Calculated properties

With LDA, we obtain for the strontium cobalt hydride Sr2CoH5 in I4mm, No. 107 (remark: doubtful) a me* of 0.86 m0. With GW (G0W0@HSE06), we obtain for CsK2Ag3C6 in C2/m (on the lattice of RbK2Ag3C6) a calculated energy gap of 4.63 eV. With r2SCAN, we obtain for Fe2CoPd3 in P2/m a mean density of states in a window of roughly ±0.2 eV centred on EF of 0.595 states/eV per atom, a spin polarization around the Fermi energy of -60.31 % and a maximum local spin moment of 3.333 μB. Calculations on FePTe in P21/c, No. 14 with TASK yield a calculated smallest valence-to-conduction band gap at the same k-point of 1.133 eV. With LAK, we obtain for SrAgO2 in P4/mmm a volume per atom of 15.5 A^3/atom. Calculations on Sc4SiGe3 in P-1 (P-1 order with 25% unlike pairs) with PBEsol yield a calculated energy gap of 0.00 eV. With HSE06+D3, we obtain for C2Cl2FNS in P212121, No. 19 (+2.4% biaxial strain parallel to (001)) a longest Cl–neighbour distance in the first coordination sphere of 1.750 Å and an εzz (z normal to the (001) plane) of -1.955 %. With rev-vdW-DF2, we obtain for the bismuth telluride Bi8Te3 in R-3m, No. 166 (-2% uniaxial deformation along [0001]) a calculated energy gap of 0.00 eV.